[r²SCAN] WTa4Ge3 [I4/mcm], (321) face: work function = 4.39 eV
[r²SCAN] TaIrSn [F-43m], (110) surface: work function = 4.51 eV
[r²SCAN] LaGd [P63/mmc], (20-23) surface: work function = 3.11 eV
[r²SCAN] ScTaAl2 [P4/mmm], (102) surface: work function = 4.13 eV